{"compound": "Ta₀.₂₅Cr₀.₇₅", "space_group": "Im-3m", "system": "randomly mixed alloy", "method": "DFT (r2SCAN)", "formation energy [eV/atom]": 0.2}
{"compound": "tetragonal ordered ZnGe₀.₅Si₀.₅P₂", "space_group": "I-4", "system": "P vacancy", "method": "DD-RSH-CAM", "transition level above valence band (+1/0) [eV]": 0.74, "transition level below conduction band (+1/0) [eV]": 1.21, "transition level above valence band (0/-1) [eV]": 1.17, "transition level below conduction band (0/-1) [eV]": 0.78}
{"compound": "(110) orthorhombic MnCu₂GeS₄ surface", "system": "MnS termination above CuS, from the bulk band edges", "method": "hybrid DFT (HSE06)", "ionization energy [eV]": 5.7}
{"compound": "(131) orthorhombic NiNdGe₃ surface", "space_group": "Cmmm", "system": "NiGe₃ termination above 2 Nd", "method": "DFT (r2SCAN)", "outer atoms move out from slab middle (Ni) [Å]": -0.43}